Q: What does LAK on r²SCAN geometries give for an O atom (neighbours In at 2.08 Å (which has 5 O), In at 2.12 Å (5 O), In at 2.17 Å (6 O); 2.54 Å from the defect) at an O vacancy holding two H (charge 0; as two H on metals; the missing O was bonded to 1 In, 1 Ga and 2 Zn; nearest metals Ga at 1.9 Å, Zn at 2.2 Å, In at 2.4 Å, Zn at 2.5 Å and Ga at 3.5 Å) in amorphous phase of InGaZnO4 (3 K/ps quench) (remark: such values missed their lab check; a learned potential made the glass)?
A: The oxygen-17 quadrupolar coupling C_Q is 5.20 MHz and the asymmetry ηQ of the quadrupole coupling tensor is 0.17.